First-principles data

According to DFT (r2SCAN), one Cu atom inserted into an a-C:H network containing 36% hydrogen (EF = (E_VBM + E_CBM)/2) (remark: not checked against measurements; the glass is a bond-switching model) has a most stable charge state of 0.00 e.
According to PBEsol on r2SCAN geometries, an Al atom inserted into amorphous Nb₂O₅ (EF = (E_VBM + E_CBM)/2) (remark: not checked against measurements; a learned potential made the glass) has a most stable charge state of 3 e.
According to HSE06 on r2SCAN geometries, an Ga-atom interstitial in amorphous SiCN:H film material with hydrogen concentration of 21 at.% (EF = (E_VBM + E_CBM)/2) (remark: not checked against measurements; the glass is a bond-switching model; no lower charge was tried; the guest binds to a flaw of the glass in some cells) has a most stable charge state of 1 e.
According to HSE06 on r2SCAN geometries, an Ru atom inserted into amorphous LaAlO₃ (EF = (E_VBM + E_CBM)/2) (remark: not checked against measurements; a learned potential made the glass) has a most stable charge state of 2 e.
According to PBEsol on r2SCAN geometries, an extra Cu atom in amorphous hydrogenated SiC (SiC:H) containing 42% H (EF = (E_VBM + E_CBM)/2) (remark: not checked against measurements; the glass is a bond-switching model; no lower charge was tried) has a most stable charge state of -1 e.
At the HSE06 on r2SCAN geometries level, an Na atom inserted into amorphous Al₃O₃N (EF = (E_VBM + E_CBM)/2) (remark: not checked against measurements; a learned potential made the glass) shows a most stable charge state of 1 e.
At the HSE06 on r2SCAN geometries level, an Ca atom inserted into amorphous SiO₂ (EF = (E_VBM + E_CBM)/2) (remark: not checked against measurements; a learned potential made the glass) shows a most stable charge state of 2 e.
At the PBEsol on r2SCAN geometries level, an interstitial Na in organosilicate glass (SiCOH) with CH₂ making up a quarter of the inter-silicon bridges (EF = (E_VBM + E_CBM)/2) (remark: not checked against measurements; the glass is a bond-switching model) shows a most stable charge state of 1 e.
At the r2SCAN+rVV10 on r2SCAN geometries level, an Al atom inserted into amorphous MgAl₂O₄ (EF = (E_VBM + E_CBM)/2) (remark: not checked against measurements; a learned potential made the glass) shows a most stable charge state of 3 e.
At the r2SCAN+rVV10 on r2SCAN geometries level, an extra La atom in amorphous InGaZnO4 (Fermi level at mid-gap) (remark: not checked against measurements; a learned potential made the glass) shows a most stable charge state of 3 e.
According to DFT (r2SCAN), an excess Bi atom dissolved in methylated organosilicate (SiCOH), one –CH3 per Si (EF = (E_VBM + E_CBM)/2) (remark: not checked against measurements; the glass is a bond-switching model) has a most stable charge state of 0.00 e.
At the DFT (r2SCAN) level, an extra Sn atom in amorphous Al2O3 (Fermi level at mid-gap) (remark: not checked against measurements; a learned potential made the glass) shows a most stable charge state of 2 e.
According to DFT (r2SCAN), an Li atom inserted into amorphous Si₄O₅N₂ (EF = (E_VBM + E_CBM)/2) (remark: not checked against measurements; a learned potential made the glass) has a most stable charge state of 1 e.
At the HSE06 on r2SCAN geometries level, substitutional Ni on the Si site at the interstitial-type Frank partial dislocation in Si [Fd3̄m] (Burgers vector 1/3⟨111⟩, line along ⟨110⟩, fault plane (111), core structure: 5/7 ring, with every atom fourfold, one defect per 15.4 Å of line) (remark: not checked against measurements) shows a most stable charge state (at the core, Fermi level at mid-gap) of 0.00 e, a most stable charge state (in the bulk, Fermi level at mid-gap) of -1 e, a transition level above the bulk valence band (0/-1, at the core) of 0.66 eV, a transition level above the bulk valence band (+1/0, in the bulk) of 0.12 eV, a transition level above the bulk valence band (0/-1, in the bulk) of 0.57 eV and a transition level above the bulk valence band (-1/-2, in the bulk) of 1.09 eV.
At the HSE06 on r2SCAN geometries level, an Ga atom inserted into amorphous Si₄O₅N₂ (EF = (E_VBM + E_CBM)/2) (remark: not checked against measurements; a learned potential made the glass; the cell was lower at charge 0, which isn't counted) shows a most stable charge state of 1 e.
According to r2SCAN+rVV10 on r2SCAN geometries, an Ru atom inserted into amorphous Zn₂SiO₄ (EF = (E_VBM + E_CBM)/2) (remark: not checked against measurements; a learned potential made the glass) has a most stable charge state of 2 e.